{"compound": "Fe-doped polar orthorhombic HfO2 (Pca2₁) with Fe on 12.5% of cation sites and charge-compensating vacancies on 3.12% of O sites", "system": "stress-free, one quasi-random Hf28Fe4O62 cell, single domain, axis 1 the long one and 3 along the polarization as counted from fluorite", "method": "DFT (PBEsol)", "remark": "not checked against measurements; the gap is narrow, which makes responses unsure", "piezoelectric constant e33 [C/m2]": -1.22, "piezoelectric constant e31 [C/m2]": -1.54, "piezoelectric constant e32 [C/m2]": -1.42, "piezoelectric constant e15 [C/m2]": -0.14, "piezoelectric constant e24 [C/m2]": 0.47}
{"compound": "gas-phase reaction W((CH3)3CN)2(N(CH3)2)2 → WH((CH3)3CN)2(N(CH3)2) + CH3NCH2", "method": "RPBE//PBE0-D3(BJ)", "remark": "the same calculation in ωB97M-V missed its lab check on main-group barriers", "enthalpy of activation at 298 K for a single step [kJ mol⁻¹]": 206.1}
{"compound": "the reaction CCHO* → HCO* + C* on Ru(0001)", "method": "r2SCAN+rVV10//rev-vdW-DF2", "remark": "the same calculation in rev-vdW-DF2 missed its lab check", "forward barrier Ea,fwd, referenced to the adsorbed reactant [eV]": 0.52}
{"compound": "reaction Rh(EtCp)(cod)* → Rh(cod)* + (EtCp)* on Rh(111)", "system": "cod: 1,5-cyclooctadiene", "method": "optB88-vdW//rev-vdW-DF2", "remark": "the same calculation in rev-vdW-DF2 missed its lab check; the path may rise further; only an estimate, as no saddle converged", "forward barrier Ea,fwd, referenced to the adsorbed reactant [eV]": 0.70, "apparent activation energy relative to the gas-phase reactant [eV]": -0.93}